DFT results

With DFT-PBEsol, we obtain for V2NbMoSi4 in Pmm2 a bulk modulus of 183 GPa.
With DFT-PBEsol, we obtain for Na3Ca3P2Sb in P-62m a bulk modulus of 41 GPa.
Calculations on Y2ZrN3 in P-3m1 with DFT-PBEsol yield a bulk modulus of 203 GPa.
With PET-MAD-S 1.6 (machine-learned potential), we obtain for BaCdF4 in Cmc21 a bulk modulus of 41 GPa.
With MACE-MPA-0 (machine-learned potential), we obtain for WTi4C5 in P-6m2 a bulk modulus of 274 GPa.
Calculations on Y6Sb3TeSe2 in C2/m with DFT-PBEsol yield a bulk modulus of 72 GPa.
Calculations on TiRuGe in P-62m with MACE-MPA-0 (machine-learned potential) (remark: doubtful: it relaxed to a cell whose proportions differ from the given one's by over 8%) yield a bulk modulus of 182 GPa.
With PET-OMAD-S (machine-learned potential), we obtain for CaPtCu4 in P-6m2 a bulk modulus of 114 GPa.
Calculations on Na2BaSrSb2 in P-4m2 with HISS yield a bulk modulus of 25 GPa.
With DFT-HSE06, we obtain for Ca2CoO3 in P-3m1 a bulk modulus of 135 GPa.
With MACE-MPA-0 (machine-learned potential), we obtain for Y6NbS12 in R-3 a bulk modulus of 58 GPa.
Calculations on Pb2Cd2SSe3 in Pm with DFT-PBEsol yield a bulk modulus of 64 GPa.
Calculations on In2Ga2S3Te in P3m1 with rVV10 yield a bulk modulus of 31 GPa.
Calculations on Fe2BiSbO8 in Immm with DFT-HSE06 (remark: not the ground state) yield a bulk modulus of 194 GPa.
Calculations on Nb2Mo3 in R-3m with PET-OMat-S (machine-learned potential) yield a bulk modulus of 221 GPa.
Calculations on BeCd3SeTe3 in Amm2 with DFT-PBEsol yield a bulk modulus of 47 GPa.